Calculations on an F atom (bonded to H, and to Hf of the surface; donating an H bond to O) of intact adsorbed HF on hydroxyl-covered monoclinic HfO2(-111) with OH densities of 2.3 nm⁻² (terminal) and 2.3 nm⁻² (bridging) (θ = 0.76 nm⁻²) with PBEsol ΔSCF on r²SCAN+rVV10 geometries (remark: its lab check passed, but had no case like this; at best metastable, as a reacted form is lower) yield a F 1s BE (vs. E_vac of the adsorbate-free surface, one-point calibration to experiment) of 691.60 eV. With r²SCAN-D4//ωB97X-D3(BJ), we obtain for gaseous acac (name: the neutral radical of the acetylacetonato ligand) (remark: this method's mean absolute error is over its lab check's limit) an adiabatic electron affinity EA_ad of 2.71 eV. Calculations on AlMe2(OiPr) adsorbed on bare Si(100), with buckled dimers (p(2×2)) (coverage 0.85 per nm², reacted: split into AlC4H10O (on Si) and CH3 (on Si), 1 Al-C bond opened) with r²SCAN+rVV10 (remark: this method missed its lab check; counts from the monomer, though the vapour can be largely dimers; other products may be lower) yield an energy of reactive adsorption from the gas phase, negative for exothermic adsorption of -3.57 eV. Calculations on Fe-doped antipolar orthorhombic Pbca Hf0.5Zr0.5O2 with 12.5% Fe on the cation sites and 3.12% charge-compensating O vacancies on the O sites (fully relaxed, single Hf14Zr14Fe4O62 SQS) with r²SCAN+rVV10 yield a crystal volume per cation-sublattice site of 32.80 Å^3 and a net spin magnetization per simulation cell (FM initial moments) of 20 μ_B. With DFT (r2SCAN), we obtain for W migration by the vacancy mechanism in TiN in Fm-3m (on Ti's site, paired with a vacancy of Ti) (remark: this method missed its lab check) an activation energy of diffusion at a fixed vacancy concentration of 4.16 eV. Calculations on interstitial N at the coincidence interface of Pnma NiSi(010) with two sheets of graphene (most stable interstitial site, one solute atom per 1.13 nm², matched at 4:21 surface cells, rotated by 12.6°, graphene strained by 2.4% and 1%) with r²SCAN+rVV10 (remark: not checked against measurements; an idealized interface, with no sites tried inside the graphene) yield a ΔE_seg (bulk interstitial reference in NiSi, negative = segregation favored) of -3.02 eV. With rev-vdW-DF2, we obtain for the bond scission of adsorbed CH3CH2CH2CH3 that gives CH3CH2CH2CH2* and H* on iridium (211) (remark: not checked against measurements) a reaction energy for separately adsorbed reactants and products of -0.66 eV. With DFT (r2SCAN), we obtain for an O atom (bonded to 1 In and 2 Ga; 3.51 Å from the defect) at interstitial H (charge +1; as a hydroxyl; nearest metals Ga at 2.5 Å, In at 2.7 Å, Ga at 2.9 Å, Ga at 3.2 Å and In at 3.2 Å) in amorphous In-Ga oxide (In:Ga = 3:1) (remark: such values missed their lab check; a learned potential made the glass) a ¹⁷O QCC (C_Q) of 5.08 MHz and a quadrupolar asymmetry of 0.06. With TASK, we obtain for V2GaC in P6_3/mmc (remark: not checked against measurements) a ρλ along the a axis at constant λ of 9.91 ×10⁻¹⁶ Ω m², a resistivity–mean free path product for transport along c, constant-λ approximation of 18.7 ×10⁻¹⁶ Ω m² and a (ρ₀λ)_avg, average over transport directions, constant mean free path of 11.8 ×10⁻¹⁶ Ω m². With LAK on r²SCAN geometries, we obtain for an O atom (bonded to 2 Ga and 1 Zn; to 2 Ga and 2 Zn without the defect; 1.96 Å from the defect) at interstitial H (charge +1; as a hydroxyl; nearest metals Ga at 2.4 Å, Zn at 2.5 Å, In at 2.5 Å, Zn at 2.7 Å and In at 2.7 Å) in amorphous InGaZnO_x (In/Ga/Zn molar ratio 4/2/3) (remark: such values missed their lab check; a learned potential made the glass) a ¹⁷O QCC (C_Q) of 3.48 MHz. With RPBE//r²SCAN+rVV10, we obtain for the reaction Pb* + F* + Si(CH3)3(OCH3)(g) → Pb(OCH3)* + SiF(CH3)3(g) at a top Pb atom (originally bonded to 7 F) on β-phase PbF2(111) (lateral cell area of 1.35 nm²) (remark: not checked against measurements) a reaction energy of ligand uptake of 1.29 eV. With DFT (r2SCAN), we obtain for an O atom (bonded to 1 In and 2 Ga; 3.19 Å from the defect) at interstitial H (charge +1; as a hydroxyl; nearest metals In at 2.3 Å, In at 2.5 Å, In at 2.6 Å, Ga at 2.6 Å and In at 3.2 Å) in amorphous In-Ga-Zn oxide (In:Ga:Zn = 5:1:3) (remark: not checked against measurements; a learned potential made the glass; without the cell's charged background, about 0.2 eV higher per unit of positive charge; with the core hole its sign may differ) an initial-state contribution to the O 1s binding energy shift from the average over O atoms in the defect-free film of 0.41 eV and an initial-state contribution to the O 1s binding energy shift, referenced to the same atom with no defect present of 0.04 eV. With B2GP-PLYP-D3(BJ)//ωB97X-D3(BJ), we obtain for the gas-phase dissociative electron attachment e⁻ + 1-C4F8 → CF3CFCFCF2 + F⁻ (parent molecule: octafluoro-1-butene) (remark: not checked against measurements) a thermochemical reaction threshold ΔE(0 K) of 1.11 eV. Calculations on an In atom (bonded to 4 O; 3.96 Å from the defect) at an O vacancy holding one H (charge -1; as H on metal; the missing O was bonded to 2 Ga and 1 Zn; nearest metals Zn at 1.5 Å, Ga at 1.7 Å, Ga at 2.1 Å, In at 3.3 Å and In at 3.8 Å) in low-density non-crystalline InGaZnO4 (mass density 5.24 g/cm³) with HSE06 on r²SCAN geometries (remark: such values missed their lab check, which had only other elements; a learned potential made the glass; metals trap two of the electrons, and in HSE06 such forms are almost never as stable as charge +1) yield a QCC C_Q for In-115 of 374 MHz. With B2GP-PLYP-D3(BJ)//ωB97X-D3(BJ), we obtain for the gas-phase dissociative ionization e⁻ + CHF=CH → CHF + CH⁺ + 2 e⁻ (parent molecule: 2-fluorovinyl radical) (remark: not checked against measurements) a thermochemical reaction threshold ΔE(0 K) of 17.22 eV. With DFT (LDA), we obtain for wurtzite AlN co-doped with Be (16.7% of cation sites) and Si (16.7% of cation sites) (0 GPa, Al32Be8Si8N48 quasirandom supercell, single configuration, one polar domain) (remark: the same calculation in r2SCAN+rVV10 missed its lab check) a piezoelectric strain coefficient d33 of 5.1 pm/V, a piezoelectric strain coefficient d31 of -2.0 pm/V, a piezoelectric strain coefficient d15 of -2.3 pm/V and a d33,f piezo coefficient of a clamped thin film (c-axis direction) of 3.90 pm/V.